Ag$_\text{Zn}$ in zincite (ZnO) (in the q = -1 charge state) was studied in DFT (r2SCAN) (remark: such values missed their lab check, which had only other elements), where its initial-state Zn 2p ΔBE referenced to the defect-free host (1 atom, distance to defect center 3.2 Å, algebraic minimum over 2 nonequivalent sites at that distance) equals -0.50 eV, its initial-state Zn 2p core-level binding energy shift relative to the pristine crystal, averaged over 3 atoms at 3.2 Å from the defect center (higher value of 2 inequivalent site types at that distance) equals -0.44 eV and its mean initial-state Zn 2p binding energy shift of 8 atoms at 3.3 Å from the defect centre, relative to the pristine crystal equals -0.49 eV.